crystal  space group  theory  average volume per atom [Å3/atom]
PdTiSi  P6̄2m  DFT (PBEsol)  14.5